DFT results

* Y₃Mg₂Ca (space group #123), Cd_Mg, 1 of 8 replaced: HSE (remark: doubtful: it includes the strain energy of another functional's geometry) substitution energy E_sub -0.50 eV
* PbPd₂La₂ (space group #127), Ni_Pd, 1 of 12 replaced: r²SCAN substitution energy E_sub 1.19 eV